First-principles data

CaNiIn6 (P4/mmm) by r²SCAN → Ni 3d orbital occupancy per atom 8.9, occupied Ni 3d band center relative to the Fermi level -1.85 eV, In 5s orbital occupancy per atom 1.1, occupied In 5s band center relative to the Fermi level -5.86 eV, In 5p orbital occupancy per atom 2.2, occupied In 5p band center relative to the Fermi level -3.24 eV
Ti3Ru4Sn (Pmmm) by r²SCAN → Ti 3d orbital occupancy per atom 2.7, occupied Ti 3d band center relative to the Fermi level -2.76 eV, Ru 4d orbital occupancy per atom 7.4, occupied Ru 4d band center relative to the Fermi level -2.93 eV, Sn 5s orbital occupancy per atom 1.2, occupied Sn 5s band center relative to the Fermi level -9.12 eV
RuOF (P21/c) by r²SCAN → Ru 4d orbital occupancy per atom 6.3, occupied Ru 4d band center relative to the Fermi level -2.67 eV, O 2p orbital occupancy per atom 4.7, occupied O 2p band center relative to the Fermi level -5.93 eV, F 2p orbital occupancy per atom 5.6, occupied F 2p band center relative to the Fermi level -6.80 eV
C13H12AlCl3N2 (P-1) by r2SCAN+rVV10 → N 2p orbital occupancy per atom 3.9, DOS-weighted average of E − E_VBM over occupied N 2p states -5.33 eV, H 1s orbital occupancy per atom 0.7, DOS-weighted average of E − E_VBM over occupied H 1s states -5.62 eV, Al 3p orbital occupancy per atom 0.8, DOS-weighted average of E − E_VBM over occupied Al 3p states -3.46 eV